## CaPd2Al2 (I4/mmm)
DFT-r2SCAN results
width of hyperbolic range: 0.00 eV
mean interband ε2 from 800 to 2500 nm: 49